Simulation summary

At the r²SCAN+rVV10//rev-vdW-DF2 level, the loss of one H atom from adsorbed CHOH to the Al/Ru-terminated RuAl(110) surface, leaving COH* and H* (remark: the same calculation in rev-vdW-DF2 missed its lab check; the saddle is mainly another motion than the bond's breaking; the slab's lower magnetic state isn't used) shows an energy barrier for the surface reaction from the adsorbed initial state of 0.36 eV.